First-principles data

| Formula | Symmetry | Case | Functional | Remark | Result |
|---|---|---|---|---|---|
| AlB2N3 | Cm | 4 GPa | r2SCAN+rVV10 | - | lattice parameter a 5.654 Å; length of lattice vector b 2.620 Å; c-axis lattice parameter 6.949 Å; volumetric mass density 2.984 g cm⁻³; mean NN distance 1.530 Å; d_min(B–first shell) 1.469 Å |
| YSc2InN4 | P4/mmm | +2% biaxial strain parallel to (001) | r2SCAN | - | lattice parameter a 4.752 Å; c-axis lattice parameter 4.611 Å; volumetric mass density 5.576 g cm⁻³; mean NN distance 2.305 Å; d_min(In–first shell) 2.305 Å; largest In–ligand distance in the first coordination shell 2.376 Å |
| CaRhCl6 | R-3m | - | PBEsol | doubtful | lattice parameter a 11.19 Å; mean distance d_avg of the 12 nearest atoms from the Ca site 3.444 Å |
| Sc2ZrIn | P4/mmm | -2% biaxial strain parallel to (001) | r2SCAN | - | lattice parameter a 3.276 Å; c-axis lattice parameter 8.533 Å; volumetric mass density 5.365 g cm⁻³; mean NN distance 3.127 Å; d_min(Sc–first shell) 3.105 Å; largest Sc–ligand distance in the first coordination shell 3.276 Å |
| KNa2P | Pmmn | -0.75% biaxial strain parallel to (001) | HSE06 | - | lattice parameter a 4.886 Å; length of lattice vector b 6.397 Å; c-axis lattice parameter 7.146 Å; volumetric mass density 1.726 g cm⁻³; mean NN distance 3.056 Å; d_min(P–first shell) 2.933 Å |
| Ga3AlAsSb3 | Pmm2 | - | HSE06 | - | lattice parameter a 4.265 Å; length of lattice vector b 8.539 Å; c-axis lattice parameter 6.013 Å; volumetric mass density 5.129 g cm⁻³; mean NN distance 2.566 Å; mean interatomic distance between antimony and its 4 nearest neighbouring atoms 2.647 Å |
| PdAl2 | Fm-3m | - | r2SCAN | - | lattice parameter a 5.901 Å; volumetric mass density 5.185 g cm⁻³; mean NN distance 2.555 Å |
| Ga2PSb | P3m1 | - | r2SCAN | - | lattice parameter a 4.082 Å; c-axis lattice parameter 6.762 Å; volumetric mass density 4.972 g cm⁻³; mean NN distance 2.443 Å; d_min(P–first shell) 2.369 Å; largest P–ligand distance in the first coordination shell 2.463 Å |
| SrBi2ZrO6 | R3 | 6 GPa | r2SCAN | - | lattice parameter a 5.967 Å; c-axis lattice parameter 14.36 Å; volumetric mass density 7.795 g cm⁻³; mean NN distance 2.168 Å; d_min(O–first shell) 2.046 Å; largest O–ligand distance in the first coordination shell 2.377 Å |
| InGa2P3 | Cmc21 | +2.4% biaxial strain parallel to (100) | r2SCAN | - | lattice parameter a 3.890 Å; length of lattice vector b 21.06 Å; c-axis lattice parameter 6.664 Å; volumetric mass density 4.224 g cm⁻³; mean NN distance 2.419 Å; d_min(P–first shell) 2.391 Å |
| BaRuAs | P4/nmm | -1% biaxial strain parallel to (001) | r2SCAN | - | lattice parameter a 4.157 Å; c-axis lattice parameter 10.01 Å; volumetric mass density 6.018 g cm⁻³; mean NN distance 2.738 Å; d_min(Ru–first shell) 2.431 Å; largest Ru–ligand distance in the first coordination shell 2.431 Å |
| Ti2Co2Al | Immm | - | r2SCAN | - | lattice parameter a 4.052 Å; length of lattice vector b 4.998 Å; c-axis lattice parameter 6.715 Å; volumetric mass density 5.876 g cm⁻³; mean NN distance 2.368 Å |
| InAlP2 | P-4m2 | - | HSE06 | - | lattice parameter a 4.016 Å; c-axis lattice parameter 11.38 Å; volumetric mass density 3.685 g cm⁻³; mean NN distance 2.442 Å; d_min(In–first shell) 2.525 Å; largest In–ligand distance in the first coordination shell 2.535 Å |
| AuAsTe4 | C2/m | 1.5 GPa | r2SCAN | - | lattice parameter a 12.70 Å; length of lattice vector b 4.208 Å; c-axis lattice parameter 7.136 Å; volumetric mass density 8.201 g cm⁻³; mean NN distance 2.843 Å; d_min(Te–first shell) 2.817 Å |
| Hf2SnS3Se3 | P3m1 | -3% biaxial strain in the (0001) plane | r2SCAN+D3(BJ) | - | lattice parameter a 3.590 Å; c-axis lattice parameter 18.44 Å; volumetric mass density 6.525 g cm⁻³; mean NN distance 2.581 Å; d_min(S–first shell) 2.519 Å; largest S–ligand distance in the first coordination shell 2.551 Å |
| PdNi2Al | P4/mmm | - | r2SCAN | - | lattice parameter a 3.621 Å; c-axis lattice parameter 3.723 Å; volumetric mass density 8.530 g cm⁻³; mean NN distance 2.561 Å |